crystal & case & functional & remark & result \\
\hline
Cl at the Σ5 (210)[001] symmetric tilt grain boundary in fcc Cu & one solute atom per 0.86 nm² & r2SCAN & not checked against measurements & E_seg^FS (substitutional site in bulk Cu → as-cleaved surface site, negative = bound) -4.12 eV \\
sulfur at the coincidence-lattice interface of copper (111) with the titanium-terminated (111) face of TiN & interfacial solute density of one atom per 0.66 nm², 4:3 surface cells in coincidence at 30°, TiN side strained by -2.4% and -2.4% & r2SCAN & not checked against measurements; an idealized interface, with no sites tried inside the TiN; the conductor would break within itself first & ΔE_seg (free surface) for a solute moving from a bulk Cu substitutional site onto the Cu fracture surface, negative if bound -2.21 eV \\
F segregant at the coincidence interface between Cu(111) and β-Si3N4(0001) & interfacial solute density of one atom per 0.50 nm², 9:1 surface cells in coincidence at 0°, Si3N4 side strained by -0.3% and -0.3% & r2SCAN & not checked against measurements; an idealized interface, with no sites tried inside the Si3N4; the conductor would break within itself first; the fracture surfaces are metastable; includes a transfer of charge that parted faces wouldn't have & solute free-surface segregation energy, Si3N4 fracture surface vs bulk Cu substitutional site (negative if favourable) -3.73 eV \\
cobalt at the coincidence-lattice interface of copper (111) with the nitrogen-terminated (0001) face of WC-type TaN & interfacial solute density of one atom per 0.66 nm², 4:3 surface cells in coincidence at 30°, TaN side strained by -0.6% and -0.6% & r2SCAN & not checked against measurements; an idealized interface, with no sites tried inside the TaN; the fracture surfaces are metastable & solute free-surface segregation energy, TaN fracture surface vs bulk Cu substitutional site (negative if favourable) -0.71 eV \\